Computed values

Y$_2$MgRh$_4$P$_3$ in P$\bar{4}$m2, no. 115 was studied in DFT (r2SCAN), where its R(450 nm) equals 43 %, its R(550 nm) equals 45 %, its R(633 nm) equals 45 % and its R(650 nm) equals 46 %.
Cu$_2$ZnSbS$_4$ in I$\bar{4}$2m, no. 121 was studied in DFT (r2SCAN), where its R(450 nm) equals 29 %, its R(550 nm) equals 28 %, its R(633 nm) equals 27 % and its R(650 nm) equals 26 %.
Y$_2$MgNi in P4/mmm, no. 123 was studied in DFT (r2SCAN), where its R(450 nm) equals 50 %, its R(550 nm) equals 53 %, its R(633 nm) equals 50 % and its R(650 nm) equals 51 %.
HfPd$_5$Al in P4/mmm, no. 123 was studied in DFT (r2SCAN), where its R(450 nm) equals 63 %, its R(550 nm) equals 58 %, its R(633 nm) equals 55 % and its R(650 nm) equals 54 %.
Zn5Ga in Cmmm was studied in DFT (r2SCAN), where its R(450 nm) equals 81 %, its R(550 nm) equals 81 %, its R(633 nm) equals 93 % and its R(650 nm) equals 94 %.
Within DFT (r2SCAN), NbCo$_8$ in I4/mmm, no. 139 is found to have a R(450 nm) of 61 %, a R(550 nm) of 61 %, a R(633 nm) of 60 % and a R(650 nm) of 60 %.
Within DFT (r2SCAN), Y$_2$Mg$_3$In$_4$ in Cmce, no. 64 is found to have a R(450 nm) of 59 %, a R(550 nm) of 60 %, a R(633 nm) of 61 % and a R(650 nm) of 62 %.
Within DFT (r2SCAN), WMnIr$_2$ in I4/mmm, no. 139 is found to have a R(450 nm) of 59 %, a R(550 nm) of 58 %, a R(633 nm) of 57 % and a R(650 nm) of 57 %.
Y$_5$GeS$_4$ in I4/m, no. 87 was studied in DFT (r2SCAN), where its R(450 nm) equals 25 %, its R(550 nm) equals 24 %, its R(633 nm) equals 16 % and its R(650 nm) equals 15 %.
Mg$_2$PdSi in P6$_3$/mmc, no. 194 was studied in DFT (r2SCAN), where its R(450 nm) equals 50 %, its R(550 nm) equals 52 %, its R(633 nm) equals 53 % and its R(650 nm) equals 52 %.
Within DFT (r2SCAN), MgNiRh$_4$In$_2$ in P4/mmm, no. 123 is found to have a R(450 nm) of 56 %, a R(550 nm) of 58 %, a R(633 nm) of 59 % and a R(650 nm) of 59 %.
Within DFT (r2SCAN), LaPd2GaSi in P4/nmm is found to have a R(450 nm) of 45 %, a R(550 nm) of 54 %, a R(633 nm) of 56 % and a R(650 nm) of 56 %.
Within DFT (r2SCAN), Nb2Fe3Ru in P63/mmc is found to have a R(450 nm) of 58 %, a R(550 nm) of 61 %, a R(633 nm) of 62 % and a R(650 nm) of 63 %.
Within DFT (r2SCAN), YZrGe in P4/nmm is found to have a R(450 nm) of 48 %, a R(550 nm) of 48 %, a R(633 nm) of 44 % and a R(650 nm) of 44 %.
BaSrCuZn in R3m was studied in r2SCAN+rVV10, where its R(450 nm) equals 63 %, its R(550 nm) equals 68 %, its R(633 nm) equals 74 % and its R(650 nm) equals 73 %.
Within DFT (r2SCAN), Ir$_2$ZnIn$_4$ in R$\bar{3}$m, no. 166 is found to have a R(450 nm) of 52 %, a R(550 nm) of 53 %, a R(633 nm) of 58 % and a R(650 nm) of 58 %.
Ba$_3$Pd$_4$Bi$_2$Sb$_2$ in P$\bar{3}$m1, no. 164 was studied in r2SCAN+rVV10, where its R(450 nm) equals 38 %, its R(550 nm) equals 42 %, its R(633 nm) equals 46 % and its R(650 nm) equals 45 %.
Within DFT (r2SCAN), CaIr$_2$In$_3$ in Cmcm, no. 63 is found to have a R(450 nm) of 40 %, a R(550 nm) of 48 %, a R(633 nm) of 51 % and a R(650 nm) of 50 %.
Sr$_3$Ir$_2$Ge$_3$ in Cmcm, no. 63 was studied in DFT (r2SCAN), where its R(450 nm) equals 38 %, its R(550 nm) equals 43 %, its R(633 nm) equals 45 % and its R(650 nm) equals 45 %.
Ca3Pd2Ag4 in C2/m was studied in DFT (r2SCAN), where its R(450 nm) equals 45 %, its R(550 nm) equals 55 %, its R(633 nm) equals 66 % and its R(650 nm) equals 68 %.
Sc6Zn5 in Immm was studied in DFT (r2SCAN), where its R(450 nm) equals 49 %, its R(550 nm) equals 47 %, its R(633 nm) equals 45 % and its R(650 nm) equals 46 %.
LaRhGeN in P4/nmm, no. 129 was studied in DFT (r2SCAN), where its R(450 nm) equals 36 %, its R(550 nm) equals 31 %, its R(633 nm) equals 28 % and its R(650 nm) equals 28 %.
Within DFT (r2SCAN), YPd2ZnGa2 in P-3m1 is found to have a R(450 nm) of 44 %, a R(550 nm) of 65 %, a R(633 nm) of 69 % and a R(650 nm) of 68 %.
Within DFT (r2SCAN), Pt8AuB5 in C2/m is found to have a R(450 nm) of 49 %, a R(550 nm) of 50 %, a R(633 nm) of 52 % and a R(650 nm) of 52 %.
Within r2SCAN+rVV10, La4PtAsTe2 in P2/m is found to have a R(450 nm) of 31 %, a R(550 nm) of 29 %, a R(633 nm) of 24 % and a R(650 nm) of 24 %.
Y$_3$ScSn$_2$C in Immm, no. 71 was studied in DFT (r2SCAN), where its R(450 nm) equals 39 %, its R(550 nm) equals 49 %, its R(633 nm) equals 50 % and its R(650 nm) equals 49 %.
lanthanum (La) in Im$\bar{3}$m, no. 229 was studied in DFT (r2SCAN), where its R(450 nm) equals 76 %, its R(550 nm) equals 69 %, its R(633 nm) equals 67 % and its R(650 nm) equals 66 %.
AgNiTe$_2$ in R$\bar{3}$m, no. 166 was studied in DFT (r2SCAN), where its R(450 nm) equals 47 %, its R(550 nm) equals 49 %, its R(633 nm) equals 61 % and its R(650 nm) equals 62 %.
V$_3$N$_2$ in R$\bar{3}$c, no. 167 was studied in DFT (r2SCAN), where its R(450 nm) equals 56 %, its R(550 nm) equals 56 %, its R(633 nm) equals 59 % and its R(650 nm) equals 59 %.
Within DFT (r2SCAN), VCr3 in Cmcm is found to have a R(450 nm) of 56 %, a R(550 nm) of 57 %, a R(633 nm) of 57 % and a R(650 nm) of 56 %.
Sr2Pd4ZnGe3 in P-4m2 was studied in DFT (r2SCAN), where its R(450 nm) equals 47 %, its R(550 nm) equals 64 %, its R(633 nm) equals 64 % and its R(650 nm) equals 65 %.
BaPdAuGaSn in P4/nmm, no. 129 was studied in DFT (r2SCAN), where its R(450 nm) equals 47 %, its R(550 nm) equals 59 %, its R(633 nm) equals 66 % and its R(650 nm) equals 66 %.